β-aluminium titanate, Li replacing Al, on 1 of 12 sublattice sites; DFT-r2SCAN; lattice parameter a 3.628 Å; b-axis length 9.351 Å; c-axis length 9.624 Å; average of the 6 shortest interatomic distances from the doping site 2.067 Å; ΔV_atom/V_atom 0.557 %
Ir9Sc2Zr (P4/mmm, No. 123), neutral Sc vacancy, 24 atoms per supercell; DFT-r2SCAN; D(E) averaged from about 0.4 eV below to about 0.4 eV above E_F 0.818 states/eV per atom
HO2RbS (C2/m, No. 12), neutral Rb vacancy (10-fold site), 40 atoms per supercell; DFT-r2SCAN; net magnetic moment of the simulation cell (spin only) 1 μ_B; largest atomic spin magnetic moment 0.295 μ_B
Au2GaLaSn (P4/nmm, No. 129); DFT-r2SCAN; lattice parameter a 4.578 Å; c-axis length 10.76 Å; mass per unit volume 10.62 g/cm3; mean nearest-neighbor separation 2.808 Å; minimum nearest-neighbour distance 2.583 Å
(100) CaGa2Pt2 surface (P4/nmm, No. 129), slab thickness = 8.2 Å; DFT-PBEsol; computed E_g 0.00 eV
Hf2Ti2Se5Te3 (Pm); r2SCAN+D3(BJ); computed E_g 0.00 eV
BiGe2Te3Y6 (C2/m, No. 12), neutral antisite Bi on the Ge sublattice, 36-site supercell, all Δμ = 0 relative to the elemental phases; PET-MAD-S 1.6 (machine-learned potential); defect formation energy 0.23 eV
(11-20) BiCa2Sb surface (R3m, No. 160), slab thickness = 9.8 Å; r2SCAN+SOC; E_vac − E_CBM 3.71 eV
Bi2OSr4 (I4mm, No. 107); DFT-HSE06; computed E_g 1.50 eV
Sc2CdSe4 (I41/amd), Ca substituting for Sc, 1 in 8; MACE-MPA-0 (machine-learned potential); substitution energy E_sub 0.58 eV
Al4Co6CuNi (I4/mmm, No. 139); DFT-HSE06 (remark: doubtful: the cell isn't fully relaxed); computed E_g 0.00 eV
(11-20) ordered HfSb0.25As0.5P0.25 surface (P-6m2, No. 187), slab thickness = 3.8 Å; r2SCAN+rVV10 (remark: doubtful: it includes the strain energy of another functional's geometry); surface energy γ 1.20 J/m^2
BCaPt3 (P-31m, No. 162), neutral interstitial B, 30-site supercell, all Δμ = 0 relative to the elemental phases; DFT-r2SCAN; defect formation energy 0.44 eV
SrYZn2Ga2 (P-3m1); mBEEF (remark: doubtful: it includes the strain energy of another functional's geometry); ΔE_f -0.55 eV atom⁻¹
N7NbTi5Zr (Cm, No. 8); SG4; D(E) averaged from about 0.4 eV below to about 0.4 eV above E_F 0.424 states/eV per atom
CaZnO2 (Pnma); DFT-PBEsol; electron effective mass 0.34 m_0